| compound | space group | theory | calculated band gap [eV] |
|---|---|---|---|
| tetragonal Be3MgO4 | I-42m | HSE06 hybrid DFT | 7.7 |